| Compound | System | Theory | Remark | Electronic reaction energy [eV] | Reaction free energy with each gas at 1 bar (200 °C) [eV] | Reaction free energy with each gas at 1 bar (300 °C) [eV] | Reaction free energy with each gas at 1 bar (400 °C) [eV] |
|---|---|---|---|---|---|---|---|
| the reaction 1/2 [IrCl3]2(g) + 1/2 Si2H6(g) → IrSi(s) + 3 HCl(g) | - | optB88-vdW//rev-vdW-DF2 | this method missed its lab check, putting depositions too far uphill | -3.15 | -4.35 | -4.59 | -4.83 |
| reaction Cu(hfac)(vtms)(g) + 3/2 [Al(N(CH3)2)3]2(g) + 7/2 H2(g) → CuAl2(s) + Al(N(CH3)2)2(hfac)(g) + vtms(g) + 7 HN(CH3)2(g) | hfac: hexafluoroacetylacetonate, vtms: vinyltrimethylsilane, SiC5H12 | RPBE//rev-vdW-DF2 | this method missed its lab check, putting depositions too far uphill | -0.59 | -3.35 | -4.01 | -4.66 |
| reaction MoCp(CO)2(NO)(g) + 2/3 CH3CH2OH(g) → Mo(s) + 5/6 CpH(g) + 1/6 CH2CHCCH(g) + 2/3 CH3CHO(g) + 3/2 CO2(g) + 2/3 HCN(g) + 1/6 N2(g) | - | rev-vdW-DF2 | this method missed its lab check, putting depositions too far uphill | 0.36 | -1.37 | -1.70 | -2.02 |
| reaction Ru(dmbd)(CO)3(g) + 3 [Al(N(CH3)2)3]2(g) → RuAl6(s) + dmbd(g) + 9 HN(CH3)2(g) + 9 CH3NCH2(g) + 3 CO(g) | dmbd: 2,3-dimethylbutadiene | RPBE//rev-vdW-DF2 | this method missed its lab check, putting depositions too far uphill | 13.67 | -1.99 | -4.99 | -7.96 |
| reaction Rh(CH2CHCHCH2)Cp(g) + 25/2 H2(g) → Rh(s) + 9 CH4(g) | - | optB88-vdW//rev-vdW-DF2 | this method missed its lab check, putting depositions too far uphill | -10.90 | -6.88 | -6.43 | -5.95 |
| reaction 2 MoOCl4(g) + 7/4 Si2H6(g) → MoSi2(s) + MoO2Cl2(g) + 3/2 SiCl4(g) + 21/4 H2(g) | - | RPBE//rev-vdW-DF2 | this method missed its lab check, putting depositions too far uphill | -5.11 | -7.13 | -7.50 | -7.88 |
| reaction Ru(EtCp)2(g) + 1/2 Si2H6(g) → RuSi(s) + 2 cyclo[C(CHCH3)CHCHCHCH](g) + 5/2 H2(g) | - | optB88-vdW//rev-vdW-DF2 | this method missed its lab check, putting depositions too far uphill | 1.10 | -1.33 | -1.77 | -2.20 |
| reaction Ta(CH3)3Cl2(g) + Si2Cl6(g) + 11/2 H2(g) → TaSi2(s) + 3 CH4(g) + 8 HCl(g) | - | optB88-vdW//rev-vdW-DF2 | this method missed its lab check, putting depositions too far uphill | 2.92 | 0.97 | 0.52 | 0.09 |
| reaction RuH2(PF3)4(g) + 1/8 chd(g) → Ru(s) + 4 PF3(g) + 3/4 CH4(g) | chd: 1,3-cyclohexadiene | optB88-vdW//rev-vdW-DF2 | this method missed its lab check, putting depositions too far uphill | 1.29 | -1.55 | -2.11 | -2.66 |
| reaction Ni(acac)2(g) + 2/3 Si3H8(g) → NiSi2(s) + 2 CH3C(O)CHCCH2(g) + 5/3 H2(g) + 2 H2O(g) | acac: acetylacetonate | rev-vdW-DF2 | this method missed its lab check, putting depositions too far uphill | 1.86 | -1.20 | -1.80 | -2.39 |
| reaction Ni(CO)4(g) + Al(CH3)3(g) → NiAl(s) + 3/2 C2H6(g) + 4 CO(g) | - | r2SCAN+rVV10//rev-vdW-DF2 | this method missed its lab check, putting depositions too far uphill | 0.65 | -1.34 | -1.73 | -2.12 |
| reaction NiCp2(g) + SiH3N(CH3)2(g) → NiSi(s) + 2 CpH(g) + CH3NCH2(g) + H2(g) | - | optB88-vdW//rev-vdW-DF2 | this method missed its lab check, putting depositions too far uphill | -0.48 | -1.83 | -2.09 | -2.34 |
| reaction WOF4(g) + 5 SiH3N(CH3)2(g) → WSi2(s) + 5 CH3NCH2(g) + 2 SiF2(g) + SiO(g) + 10 H2(g) | - | rev-vdW-DF2 | this method missed its lab check, putting depositions too far uphill | 7.27 | -1.35 | -2.87 | -4.41 |
| reaction Ir(acac)3(g) + 3/2 SiH(CH3)3(g) → Ir(s) + 3/2 SiH3OC(CH3)(CHC(CH3)(O))(g) + 3/2 Hacac(g) + 9/4 C2H4(g) | Hacac: acetylacetone (enol), acac: acetylacetonate | r2SCAN+rVV10//rev-vdW-DF2 | this method missed its lab check, putting depositions too far uphill | 3.25 | 0.71 | 0.25 | -0.20 |
| reaction Co(acac)2(g) + 2 SiH4(g) → CoSi2(s) + 3 C2H2(g) + 4 CO(g) + 8 H2(g) | acac: acetylacetonate | r2SCAN+rVV10//rev-vdW-DF2 | this method missed its lab check, putting depositions too far uphill | 13.01 | 3.54 | 1.88 | 0.21 |
| reaction Ti(CH3CH(CH3)O)4(g) + 3 Al(C2H5)3(g) → Al3Ti(s) + 4 CH3C(CH3)O(g) + 9 C2H4(g) + 13/2 H2(g) | - | rev-vdW-DF2 | this method missed its lab check, putting depositions too far uphill | 13.59 | 1.57 | -0.53 | -2.61 |